First-principles data

Formula; Symmetry; System; Functional; Result
V2TaNbO8; Imm2; -; LAK; maximum local spin moment 1.779 Bohr magnetons
ordered PdGe0.5Si0.5; Pmn2_1; (100) surface plane, 5.2 Å film; PBE; work function Φ 4.5 eV
As3 Ga2 In2 N1; Fmm2; -; PBEsol; excess enthalpy over a mechanical mixture of P-4m2 InGaN2 and P-4m2 InGaAs2 87.60 meV atom⁻¹
As1 Cu1 Si1 Zr1; P4/nmm; -; SevenNet-l3i5 (machine-learned potential); volume per atom 16 Å^3/atom